First-principles data

monoclinic YSb₃S₆ (P2₁/m, monoclinic), (001) surface by the study of adsorption in HSE06+D4 (starting from r²SCAN+rVV10's structures) → adsorption energy of CO by HSE06+D4 -0.17 eV
tetragonal LaCuOSe (P4/nmm, tetragonal) by an optimally tuned hybrid (PBE-based, with a spin-orbit correction) → calculated excess of the least direct gap over the band gap, by the optimally tuned hybrid 0.00 eV
beta-Ta₃Ge, (110) surface by RPBE (remark: on (110), next to Ta) → energy of N2's fragments side by side in RPBE -2.89 eV
orthorhombic Sr₃Zn₄Ge₄ (Immm, orthorhombic), (017) surface by r²SCAN+rVV10 → surface energy 0.95 J/m2